Simulation summary

r2SCAN+SOC predicts that the (10-10) surface of BaGa5 in P6/mmm (7.9 Å film) (remark: doubtful: it includes the strain energy of another functional's geometry) has a surface energy of 0.54 J/m2. DFT-r2SCAN predicts that a Na dopant on a Ca site in tetragonal CaRuO4 in I41/amd, No. 141 (1-in-6 replacement) has a substitution energy of 3.99 eV.